Calculated properties

1. tetragonal STO, Mg atom occupying a Ti lattice site, charge -1, spin 1/2, about C1 symmetry, nucleus: Sr with 12 O at 2.61 to 2.92 Å, 2.61 Å from the atom with the most spin: r²SCAN on HSE06 geometries (remark: this charge is never the stable one; some of the distortion may be the host's own) ⁸⁷Sr quadrupolar coupling constant C_Q 14.6 MHz, net unpaired spin inside the atomic Voronoi polyhedron -0.003 electrons